Simulation summary

When chromium substituting for boron in cubic boron nitride (in its lowest form at each charge) is calculated with DFT-HSE06 (remark: not checked against measurements), the Ω_rel at q = 0 is 10.3 Å^3, the biaxial strain coefficient of the defect formation energy ((001) plane, tensile positive), lowest value over all orientations, charge state 0 is -456 meV/%, the biaxial strain coefficient of the defect formation energy ((001) plane, tensile positive), highest value over all orientations, charge state 0 is -382 meV/%, the strain derivative of the defect formation energy for uniaxial stress along [110] (tensile strain positive), charge state 0, minimum over defect orientations is -293 meV/% and the highest slope of formation energy vs. tensile strain among defect orientations, uniaxial stress along [110], charge 0 is -167 meV/%.
When technetium substituting for aluminum in wurtzite aluminum nitride (in its lowest form at each charge) is calculated with DD-r2SCAN (remark: not checked against measurements), the V_rel (q = +2, EF = VBM) is 4.5 Å^3, the relaxation volume at charge +2, Fermi level at the bottom of the conduction band is 18.5 Å^3, the ∂E^f/∂ε_biax, (001) plane, tensile ε > 0, q = +2, EF = VBM is 61 meV/% and the dE_f/dε (uniaxial stress ∥ [100], tensile ε > 0, q = +2, EF = E_VBM) is 22 meV/%.
When B on C's site next to B on C's site in C in Fd-3m (in its lowest form at each charge) is calculated with DFT-r2SCAN, the Ω_rel at q = 0 is 4.2 Å^3, the slope of the defect formation energy versus biaxial strain in the (001) plane (tensile positive) for charge state 0 is -213 meV/%, the strain derivative of the defect formation energy for uniaxial stress along [110] (tensile strain positive), charge state 0, minimum over defect orientations is -131 meV/% and the highest slope of formation energy vs. tensile strain among defect orientations, uniaxial stress along [110], charge 0 is -79 meV/%.
We ran r2SCAN (VASP) on La_Al at the (111) intrinsic stacking fault in aluminum in Fm-3m, no. 225 and found that its relaxation volume far from the fault is 27.1 Å^3.
We ran DFT-HSE06 on a substitutional nitrogen atom in silicon-I (in its lowest form at each charge) and found that its V_rel (q = +1, EF = VBM) is -26.5 Å^3, its relaxation volume at charge +1, Fermi level at the bottom of the conduction band is -29.3 Å^3, its ∂E^f/∂ε_biax, (001) plane, tensile ε > 0, q = +1, EF = VBM is 204 meV/% and its dE_f/dε (uniaxial stress ∥ [110], tensile ε > 0, q = +1, EF = E_VBM) is 95 meV/%.
We ran DD-r2SCAN on osmium substituting for gallium in IGZO in P2/m, no. 10 (with its cations ordered, in its lowest form at each charge) (remark: not checked against measurements) and found that its V_rel (q = +2, EF = VBM) is 9.9 Å^3 and its relaxation volume at charge +2, Fermi level at the bottom of the conduction band is 17.3 Å^3.
We ran DD-r2SCAN on a vacancy of Ge in α-quartz GeO2 in P3121 (in its lowest form at each charge) (remark: depends on the cell's size; not checked against measurements) and found that its V_rel (q = -2, EF = VBM) is -37.3 Å^3, its relaxation volume at charge -2, Fermi level at the bottom of the conduction band is -52.4 Å^3, its ∂E^f/∂ε_biax, (001) plane, tensile ε > 0, q = -2, EF = VBM is 192 meV/%, its dE_f/dε for uniaxial stress ∥ [100] (ε > 0 in tension, q = -2, EF = E_VBM, min. over orientations) is -67 meV/% and its upper limit over orientations of the formation energy vs. tensile strain slope, uniaxial stress along [100], charge -2, Fermi energy at the valence band edge is 179 meV/%.
When interstitial Cr in wurtzite GaN in P63mc (in the lowest form on its migration path) is calculated with DFT-HSE06 (remark: not checked against measurements), the V_rel (q = +3, EF = VBM) is 12.0 Å^3 and the relaxation volume at charge +3, Fermi level at the bottom of the conduction band is 30.3 Å^3.
When the germanium–vacancy pair (Ge_Ti–v_Ti) in alpha-titanium (in the lowest form on its migration path) is calculated with RPBE (remark: a rival form or path lies close; the same calculation in PBEsol missed its lab check), the defect relaxation volume is -11.4 Å^3.
When interstitial H in Al3Sc in Pm-3m is calculated with DFT-r2SCAN (remark: another form has nearly the same energy), the defect relaxation volume (216-site supercell) is 2.9 Å^3, the nearest defect atom–Al distance is 1.82 Å and the Bader charge of the H defect atom is -1.11 e.
We ran DFT-r2SCAN on off-center Cl on Zr's site in ZrAl in Cmcm and found that its defect relaxation volume (192-site supercell) is 1.6 Å^3, its nearest defect atom–Al distance is 2.60 Å and its off-center displacement of the Cl defect atom is 1.09 Å.
When As on Al's site in alpha-Al2O3 in R-3c (in its lowest form at each charge) is calculated with DFT-HSE06 (remark: not checked against measurements), the V_rel (q = -1, EF = VBM) is 12.8 Å^3 and the relaxation volume at charge -1, Fermi level at the bottom of the conduction band is 4.5 Å^3.
We ran DFT-r2SCAN on an iron interstitial in low quartz (silica) (in the lowest form on its migration path) (remark: not checked against measurements) and found that its V_rel (q = +2, EF = VBM) is 4.9 Å^3 and its relaxation volume at charge +2, Fermi level at the bottom of the conduction band is 34.8 Å^3.
We ran DFT-r2SCAN on Si on Mo's site in Mo5Si3 in I4/mcm (the 16k Mo site) and found that its defect relaxation volume (192-site supercell) is 0.0 Å^3, its nearest defect atom–Si distance is 2.41 Å, its off-center displacement of the Si defect atom is 0.41 Å and its Bader charge of the Si defect atom is -0.10 e.
We ran DD-r2SCAN on the carbon–vacancy complex (C_O–v_O) in monoclinic hafnium oxide (in its lowest form at each charge) (remark: not checked against measurements) and found that its Ω_rel at q = 0 is 5.9 Å^3, its slope of the defect formation energy versus biaxial strain in the (001) plane (tensile positive) for charge state 0 is -41 meV/% and its strain coefficient of the formation energy for uniaxial stress along [100], tension positive, charge state q = 0 is -44 meV/%.
We ran DFT-r2SCAN on the V_Al–O complex in Al3Ni2 in P-3m1, no. 164 (the lowest of the inequivalent Al sites, O next to 3 Al, one Ni atom moved from its own site to a site of Al) (remark: rough, from a coarse k-mesh) and found that its defect relaxation volume is -2.6 Å^3.